Formula; Space group; System; Theory; Electron affinity [eV]
ZrS₂IBr; P-1, triclinic; nanosheet, 1 layer; DFT-LDA; 4.7